Task: estimate the ωB97M-V/SMD//B3LYP-D4 result for the aqueous cleavage of the Ga-O bond of [Ga(OH)3-OSi(OH)3]⁻ (a cluster model of a silicate of Ga) by acid hydrolysis with H3O⁺ (3 further explicit waters, etchant at 1 mol/L, hydrolysis) (remark: this method missed its lab check; the change with temperature is unreliable; the metal has fewer neighbors than in many solids, so may react far more easily than its film; the metal may hold too few waters; ωB97M-V's barriers on metals are below measured ones; forms with a further bridge, which can be much lower, were left out).
Answer: Gibbs energy barrier at 80 °C (largest rise from the reactants or any minimum reached first) 32.9 kJ/mol, log10 of the Eyring rate per bond in s⁻¹ (80 °C, 1 mol/L of etchant) 8.0, Gibbs energy barrier at 160 °C (largest rise from the reactants or any minimum reached first) 37.9 kJ/mol and log10 of the Eyring rate per bond in s⁻¹ (160 °C, 1 mol/L of etchant) 8.4

Task: estimate the ωB97M-V/SMD//B3LYP-D4 result for the reaction of the SiO2 model cluster Si(OH)2F-OSi(OH)3 with OH⁻ and N(CH3)4⁺ in water that breaks the Si–O bond (1 M pre-complexed etchant, +3 explicit H2O, associative route) (remark: this method missed its lab check; the change with temperature is unreliable).
Answer: Gibbs energy barrier at 80 °C (largest rise from the reactants or any minimum reached first) 43.9 kJ/mol and log10 of the Eyring rate per bond in s⁻¹ (80 °C, 1 mol/L of preassociated etchant) 6.4

Task: estimate the ωB97M-V/SMD//B3LYP-D4 result for the solution-phase oxidation by HO2⁻ of the Ge–Si linkage in Ge(GeH3)(SiH3)(OH)–SiH3 (a cluster mimicking SiGe, with water as solvent) (reactants plus 3 explicit H2O, etchant conc. 1 M, multistep oxidative route) (remark: this method missed its lab check; the change with temperature is unreliable; ωB97M-V's barriers for Ge and SiGe are far above those from measured etch rates).
Answer: Gibbs energy barrier at 80 °C (largest rise from the reactants or any minimum reached first) 44.8 kJ/mol and log10 of the Eyring rate per bond in s⁻¹ (80 °C, 1 mol/L of etchant) 6.2

Task: estimate the ωB97M-V/SMD//B3LYP-D4 result for the aqueous cleavage of the Si-O bond of Si(OH)3-OSi(OH)3 (a cluster model of SiO2) by HF with HCl (3 further explicit waters, etchant at 1 mol/L, its parts already together, associative path) (remark: this method missed its lab check; the change with temperature is unreliable).
Answer: Gibbs energy barrier at 80 °C (largest rise from the reactants or any minimum reached first) 61.3 kJ/mol and log10 of the Eyring rate per bond in s⁻¹ (80 °C, 1 mol/L of preassociated etchant) 3.8

Q: What does ωB97M-V/SMD//B3LYP-D4 give for the aqueous cleavage of the Ge-O bond of GeH(GeH3)2-OH (a cluster model of germanium) by F⁻ (3 extra explicit H2O, [etchant] = 1 M, associative pathway) (remark: this method missed its lab check; the change with temperature is unreliable; rough, as its top isn't a saddle)?
A: The Gibbs energy barrier at 80 °C (largest rise from the reactants or any minimum reached first) is 96.8 kJ/mol and the log10 of the Eyring rate per bond in s⁻¹ (80 °C, 1 mol/L of etchant) is -1.4.

Q: What does ωB97M-V/SMD//B3LYP-D4 give for the aqueous cleavage of the Si-O bond of SiF3-OSi(CH3)3 (a cluster model of a silylated oxide or low-k film) by water (helped by H3PO4) (3 further explicit waters, etchant at 1 mol/L, associative path) (remark: this method missed its lab check; the change with temperature is unreliable)?
A: The Gibbs energy barrier at 80 °C (largest rise from the reactants or any minimum reached first) is 68.3 kJ/mol, the log10 of the Eyring rate per bond in s⁻¹ (80 °C, 1 mol/L of etchant) is 2.8, the Gibbs energy barrier at 160 °C (largest rise from the reactants or any minimum reached first) is 86.4 kJ/mol and the log10 of the Eyring rate per bond in s⁻¹ (160 °C, 1 mol/L of etchant) is 2.5.

Task: estimate the ωB97M-V/SMD//B3LYP-D4 result for the aqueous cleavage of the Si-O bond of Si(CH3)2-O in the ring Si(CH3)2O(SiH2O)2 (a cluster model of a low-k organosilicate) by water (helped by H3PO4) (3 further explicit waters, etchant at 1 mol/L, direct path with no adduct) (remark: this method missed its lab check; the change with temperature is unreliable).
Answer: Gibbs energy barrier at 80 °C (largest rise from the reactants or any minimum reached first) 104.3 kJ/mol, log10 of the Eyring rate per bond in s⁻¹ (80 °C, 1 mol/L of etchant) -2.6, Gibbs energy barrier at 160 °C (largest rise from the reactants or any minimum reached first) 120.4 kJ/mol and log10 of the Eyring rate per bond in s⁻¹ (160 °C, 1 mol/L of etchant) -1.6

Task: estimate the ωB97M-V/SMD//B3LYP-D4 result for the aqueous cleavage of the Si-O bond of Si(OH)-O at a corner of the prism Si6O9, on the edge between its two triangles, whose other corners bear H (a cluster model of SiO2) by OH⁻ (3 further explicit waters, etchant at 1 mol/L, associative path) (remark: this method missed its lab check; the change with temperature is unreliable).
Answer: Gibbs energy barrier at 80 °C (largest rise from the reactants or any minimum reached first) 68.8 kJ/mol and log10 of the Eyring rate per bond in s⁻¹ (80 °C, 1 mol/L of etchant) 2.7

Task: estimate the ωB97M-V/SMD//B3LYP-D4 result for NH3-facilitated water attack on cluster-modeled SiO2 (SiF3-OSi(OH)3) with Si-O bond rupture in an aqueous medium (3 extra explicit H2O, [etchant] = 1 M, associative pathway) (remark: this method missed its lab check; the change with temperature is unreliable).
Answer: Gibbs energy barrier at 80 °C (largest rise from the reactants or any minimum reached first) 67.4 kJ/mol and log10 of the Eyring rate per bond in s⁻¹ (80 °C, 1 mol/L of etchant) 2.9

Task: estimate the ωB97M-V/SMD//B3LYP-D4 result for the aqueous cleavage of the Si-O bond of SiF3-OGe(OH)3 (a cluster model of SiGe's oxide) by water (helped by H3PO4) (3 extra explicit H2O, [etchant] = 1 M, associative pathway) (remark: this method missed its lab check; the change with temperature is unreliable).
Answer: Gibbs energy barrier at 80 °C (largest rise from the reactants or any minimum reached first) 54.5 kJ/mol, log10 of the Eyring rate per bond in s⁻¹ (80 °C, 1 mol/L of etchant) 4.8, Gibbs energy barrier at 160 °C (largest rise from the reactants or any minimum reached first) 73.9 kJ/mol and log10 of the Eyring rate per bond in s⁻¹ (160 °C, 1 mol/L of etchant) 4.0

Q: What does ωB97M-V/SMD//B3LYP-D4 give for Zn–O cleavage by H3PO4(aq) in Zn(OH)(H2O)2–OGa(OH)2(H2O) (In, Ga, Zn or Sn oxide model cluster, e.g. for IGZO or ITO) (with 3 extra explicit water molecules and 1 M etchant, route where the new group first attaches to the metal) (remark: this method missed its lab check; the change with temperature is unreliable; the metal has fewer neighbors than in many solids, so may react far more easily than its film; the metal may hold too few waters; ωB97M-V's barriers on metals are below measured ones; forms with a further bridge, which can be much lower, were left out)?
A: The Gibbs energy barrier at 80 °C (largest rise from the reactants or any minimum reached first) is 20.4 kJ/mol, the log10 of the Eyring rate per bond in s⁻¹ (80 °C, 1 mol/L of etchant) is 9.8, the Gibbs energy barrier at 160 °C (largest rise from the reactants or any minimum reached first) is 21.5 kJ/mol and the log10 of the Eyring rate per bond in s⁻¹ (160 °C, 1 mol/L of etchant) is 10.4.

Task: estimate the ωB97M-V/SMD//B3LYP-D4 result for Si-N bond scission by aqueous HF in SiF3-N(SiH3)2 (a model cluster for Si3N4) (3 extra explicit H2O, [etchant] = 1 M, associative pathway) (remark: this method missed its lab check; the change with temperature is unreliable; ωB97M-V's Si-N barriers are far below those from measured etch rates).
Answer: Gibbs energy barrier at 80 °C (largest rise from the reactants or any minimum reached first) 44.4 kJ/mol and log10 of the Eyring rate per bond in s⁻¹ (80 °C, 1 mol/L of etchant) 6.3

Q: What does ωB97M-V/SMD//B3LYP-D4 give for the aqueous cleavage of the Si-Si bond of SiF2-Si on an edge of a ten-atom cage cut from silicon and capped with H, as on a (100) face (a cluster model of silicon) by OH⁻ (3 further explicit waters, etchant at 1 mol/L, associative path) (remark: this method missed its lab check; the change with temperature is unreliable; rough, as its top isn't a saddle)?
A: The Gibbs energy barrier at 80 °C (largest rise from the reactants or any minimum reached first) is 49.4 kJ/mol and the log10 of the Eyring rate per bond in s⁻¹ (80 °C, 1 mol/L of etchant) is 5.6.

Task: estimate the ωB97M-V/SMD//B3LYP-D4 result for aqueous Si-O scission with the H3PO4/H3O⁺ pair as the etchant (Si(OH)3-OSi(OH)3 cluster for SiO2) (1 M pre-complexed etchant, +3 explicit H2O, associative route) (remark: this method missed its lab check; the change with temperature is unreliable).
Answer: Gibbs energy barrier at 80 °C (largest rise from the reactants or any minimum reached first) 78.1 kJ/mol, log10 of the Eyring rate per bond in s⁻¹ (80 °C, 1 mol/L of preassociated etchant) 1.3, Gibbs energy barrier at 160 °C (largest rise from the reactants or any minimum reached first) 97.1 kJ/mol and log10 of the Eyring rate per bond in s⁻¹ (160 °C, 1 mol/L of preassociated etchant) 1.3

Q: What does ωB97M-V/SMD//B3LYP-D4 give for the breaking of the Si-N bond by HF2⁻(aq) in SiN_x modeled as the cluster SiF3-NHSiH3 (3 extra explicit H2O, [etchant] = 1 M, associative pathway) (remark: this method missed its lab check; the change with temperature is unreliable; ωB97M-V's Si-N barriers are far below those from measured etch rates)?
A: The Gibbs energy barrier at 80 °C (largest rise from the reactants or any minimum reached first, even off the path) is 32.7 kJ/mol and the log10 of the Eyring rate per bond in s⁻¹ (80 °C, 1 mol/L of etchant) is 8.0.

Task: estimate the ωB97M-V/SMD//B3LYP-D4 result for the aqueous hydrolysis of the Si-N bond of Si(NHSiH3)(OSiH3)(OH)-NHSiH3 (SiON cluster model) assisted by H3PO4 (3 extra explicit H2O, [etchant] = 1 M, associative pathway) (remark: this method missed its lab check; the change with temperature is unreliable; ωB97M-V's Si-N barriers are far below those from measured etch rates).
Answer: Gibbs energy barrier at 80 °C (largest rise from the reactants or any minimum reached first) 63.6 kJ/mol, log10 of the Eyring rate per bond in s⁻¹ (80 °C, 1 mol/L of etchant) 3.5, Gibbs energy barrier at 160 °C (largest rise from the reactants or any minimum reached first) 81.7 kJ/mol and log10 of the Eyring rate per bond in s⁻¹ (160 °C, 1 mol/L of etchant) 3.1

Q: What does ωB97M-V/SMD//B3LYP-D4 give for Ga–P bond oxidation in Ga(OH)2(H2O)-PH2 (GaP cluster model) by aqueous Cl2 (reactants plus 3 explicit H2O, etchant conc. 1 M, multistep oxidative route) (remark: this method missed its lab check; the change with temperature is unreliable; rough, as its top isn't a saddle; the metal has fewer neighbors than in many solids, so may react far more easily than its film; the metal may hold too few waters; ωB97M-V's barriers on metals are below measured ones)?
A: The Gibbs energy barrier at 80 °C (largest rise from the reactants or any minimum reached first) is 17.4 kJ/mol and the log10 of the Eyring rate per bond in s⁻¹ (80 °C, 1 mol/L of etchant) is 10.3.

Task: estimate the ωB97M-V/SMD//B3LYP-D4 result for wet-chemical Si-H bond oxidation by aqueous H2O2 in a Si(SiH3)(OH)2-H cluster representing silicon (reactants plus 3 explicit H2O, etchant conc. 1 M, multistep oxidative route) (remark: this method missed its lab check; the change with temperature is unreliable).
Answer: Gibbs energy barrier at 80 °C (largest rise from the reactants or any minimum reached first) 134.8 kJ/mol and log10 of the Eyring rate per bond in s⁻¹ (80 °C, 1 mol/L of etchant) -7.1

Q: What does ωB97M-V/SMD//B3LYP-D4 give for the aqueous cleavage of the Zn-O bond of Zn(OH)(H2O)2-OGa(OH)2(H2O) (a cluster model of an oxide of In, Ga, Zn or Sn, such as IGZO or ITO) by F⁻ (with 3 extra explicit water molecules and 1 M etchant, route where the new group first attaches to the metal) (remark: this method missed its lab check; the change with temperature is unreliable; the metal has fewer neighbors than in many solids, so may react far more easily than its film; the metal may hold too few waters; ωB97M-V's barriers on metals are below measured ones; forms with a further bridge, which can be much lower, were left out)?
A: The Gibbs energy barrier at 80 °C (largest rise from the reactants or any minimum reached first) is 38.3 kJ/mol and the log10 of the Eyring rate per bond in s⁻¹ (80 °C, 1 mol/L of etchant) is 7.2.

Task: estimate the ωB97M-V/SMD//B3LYP-D4 result for the GeH(GeH3)2-H + ClO⁻ reaction (aqueous Ge–H oxidation, Ge cluster model) (3 extra explicit waters, c(etchant) = 1 mol/L, oxidation in one step) (remark: this method missed its lab check; the change with temperature is unreliable; B3LYP-D4 and ωB97M-V disagree, so the saddle may be misplaced; ωB97M-V's barriers for Ge and SiGe are far above those from measured etch rates).
Answer: Gibbs energy barrier at 80 °C (largest rise from the reactants or any minimum reached first) 139.4 kJ/mol and log10 of the Eyring rate per bond in s⁻¹ (80 °C, 1 mol/L of etchant) -7.8

Q: What does ωB97M-V/SMD//B3LYP-D4 give for F⁻-assisted hydrolysis of the Si–N bond in the silicon nitride cluster model Si(NHSiH3)3-NH2 in aqueous solution (3 extra explicit H2O, [etchant] = 1 M, associative pathway) (remark: this method missed its lab check; the change with temperature is unreliable; ωB97M-V's Si-N barriers are far below those from measured etch rates)?
A: The Gibbs energy barrier at 80 °C (largest rise from the reactants or any minimum reached first) is 116.3 kJ/mol and the log10 of the Eyring rate per bond in s⁻¹ (80 °C, 1 mol/L of etchant) is -4.3.

Task: estimate the ωB97M-V/SMD//B3LYP-D4 result for neutral hydrolysis of the Hf–N bond of Hf(OH)3-NH2 (a model cluster for the oxidized hafnium nitride surface) in water (3 extra explicit H2O, pure water, hydrolysis reaction) (remark: this method missed its lab check; the change with temperature is unreliable; the metal has fewer neighbors than in many solids, so may react far more easily than its film; the metal may hold too few waters; ωB97M-V's barriers on metals are below measured ones).
Answer: Gibbs energy barrier at 80 °C (largest rise from the reactants or any minimum reached first) 56.3 kJ/mol, log10 of the Eyring rate per bond in s⁻¹ (80 °C, in pure water) 4.5, Gibbs energy barrier at 160 °C (largest rise from the reactants or any minimum reached first) 57.7 kJ/mol and log10 of the Eyring rate per bond in s⁻¹ (160 °C, in pure water) 6.0

Task: estimate the ωB97M-V/SMD//B3LYP-D4 result for the wet-etch step in which aqueous OH⁻ breaks the Si-H bond of SiGe (modeled as the cluster Si(GeH3)(SiH3)2-H) (3 extra explicit H2O, [etchant] = 1 M, associative pathway) (remark: this method missed its lab check; the change with temperature is unreliable).
Answer: Gibbs energy barrier at 80 °C (largest rise from the reactants or any minimum reached first) 88.2 kJ/mol and log10 of the Eyring rate per bond in s⁻¹ (80 °C, 1 mol/L of etchant) -0.2

Q: What does ωB97M-V/SMD//B3LYP-D4 give for rupture of the Si–O bond of Si(OSiH3)2F-OSiH3 (a molecular model of SiO2) by H2PO4⁻-assisted water attack in aqueous medium (3 extra explicit H2O, [etchant] = 1 M, associative pathway) (remark: this method missed its lab check; the change with temperature is unreliable)?
A: The Gibbs energy barrier at 80 °C (largest rise from the reactants or any minimum reached first) is 63.7 kJ/mol, the log10 of the Eyring rate per bond in s⁻¹ (80 °C, 1 mol/L of etchant) is 3.4, the Gibbs energy barrier at 160 °C (largest rise from the reactants or any minimum reached first) is 80.1 kJ/mol and the log10 of the Eyring rate per bond in s⁻¹ (160 °C, 1 mol/L of etchant) is 3.3.